Calculated properties

With rev-vdW-DF2, we obtain for Mo adatom on free-standing O-doped 1H-TaS2 monolayer (one upper-face S replaced by O) (at the transition state for crossing the sheet) a minimum Mo–Ta distance of 2.60 Å and a sheet distortion energy (E_dist) of 6.02 eV.